## SiO2 (amorphous, free surface OH: 1.4 nm⁻²), etch step (*O)3Si(OH) + H2O(g) → (*O)2Si(OH)2 + *OH (H2O breaking the Si-O back bond), at the Si atom initially coordinated to four O atoms at 1.62, 1.64, 1.64 and 1.66 Å, breaking the 1.66 Å bond, 1.45 nm² supercell
r2SCAN+rVV10 results
remark: not checked against measurements; one patch of a glass that a learned potential made; one site of one small amorphous model; other bonds change too; the surface is metastable, as it has a lower form
energy of reaction (infinitely separated reactants to product): -2.00 eV

## monoclinic HfO2 (P21/c), Sn on Hf's site next to a vacancy of O, in its lowest form at each charge
HSE results
remark: the supercell may bias an open shell's anisotropy; not checked against measurements
lowest eigenvalue of the elastic dipole tensor in charge state -1, with the Fermi level at the VBM (positive for lattice expansion): 4.5 eV
intermediate principal value of the elastic dipole tensor (positive = expansive) for charge state -1, Fermi level at the VBM: 5.9 eV
highest principal component of the elastic dipole tensor, P_max (charge state -1, Fermi level at the valence band maximum, positive for expansion of the host): 10.8 eV